Simulation summary

Ca3Pt3Al8 (C2/m) / r2SCAN / interband ε2 (0.5 eV) 49 / interband ε2 (0.75 eV) 44 / interband ε2 (1 eV) 41 / interband ε2 (1.25 eV) 35 / interband ε2 (1.5 eV) 31 / interband ε2 (2 eV) 22